LaLuAl2O6 (I-42m) ((001)-plane biaxial strain: -1.5%) was studied in DFT-PBE, where its a-axis length equals 5.213 Å, its c lattice constant equals 7.651 Å, its ρ_calc equals 7.407 g cm⁻³, its ⟨d_NN⟩ equals 1.997 Å, its shortest Al–neighbor distance in the first coordination shell equals 1.894 Å and its longest Al–X distance (X = first-shell neighbor) equals 1.913 Å.

MgCdCo4O6 (P3m1) ((0001)-plane biaxial strain: +0.75%) was studied in DFT-PBE, where its a-axis length equals 3.318 Å, its c lattice constant equals 16.05 Å, its ρ_calc equals 5.086 g cm⁻³, its ⟨d_NN⟩ equals 1.989 Å, its shortest Cd–neighbor distance in the first coordination shell equals 2.195 Å and its longest Cd–X distance (X = first-shell neighbor) equals 2.262 Å.